1. diamond cubic Si, substitutional nickel, charge -2, spin 1, about C3v symmetry, nucleus: Si with 4 Si at 2.35 to 2.36 Å, 6.02 Å from the atom with the most spin, mean of 3 alike: DD-PBE0 on HSE06 geometries (remark: the isotropic part lacks core polarization) Fermi-contact hyperfine coupling a for silicon-29 -4.68 MHz, anisotropic ²⁹Si hyperfine constant b (A∥ = a + 2b) -0.77 MHz
2. 4H-SiC, complex formed by the nitrogen interstitial and the nitrogen interstitial, 4H polytype, charge +1, spin 1/2, about C1 symmetry, nucleus: Si with 2 N at 1.67 to 1.73 Å and 3 C at 1.79 to 2.24 Å, 1.67 Å from the atom with the most spin: PBEsol on HSE06 geometries (remark: this charge is never the stable one; the isotropic part lacks core polarization) Fermi-contact hyperfine coupling a for silicon-29 13.9 MHz, anisotropic ²⁹Si hyperfine constant b (A∥ = a + 2b) -0.67 MHz